DFT results

1. OsCs2Cl4F2 (I4/mmm): r2SCAN+rVV10 shifted to the HSE06 gap n_∞ 1.74, optical permittivity ε_opt 3.02, real refractive index (589 nm) 1.77, long-wavelength birefringence 0.097, optical anisotropy Δn (589 nm) 0.109, direct absorption edge (α = 1 μm⁻¹) 3.24 eV
2. Al6Cu4Sr (P-6m2): DFT-r2SCAN single-crystal elastic constant C11 160 GPa, single-crystal elastic constant C12 67.2 GPa, single-crystal elastic constant C13 56.1 GPa, single-crystal elastic constant C33 184 GPa, single-crystal elastic constant C44 69.9 GPa
3. IrK3F7 (Cm): DFT-r2SCAN 3p orbital population per K atom (occupied states) 6.0, VBM-referenced center of mass of the occupied K 3p partial DOS -11.96 eV, 5d orbital population per Ir atom (occupied states) 6.4, VBM-referenced center of mass of the occupied Ir 5d partial DOS -3.23 eV, 2p orbital population per F atom (occupied states) 5.6, VBM-referenced center of mass of the occupied F 2p partial DOS -4.03 eV
4. Y2GaAs (Cmcm): DFT-r2SCAN 4d orbital population per Y atom (occupied states) 1.9, 4s orbital population per Ga atom (occupied states) 1.1, DOS-weighted average of E − E_F over occupied Ga 4s states -6.25 eV, 4p orbital population per Ga atom (occupied states) 2.4, DOS-weighted average of E − E_F over occupied Ga 4p states -1.87 eV, 4s orbital population per As atom (occupied states) 1.5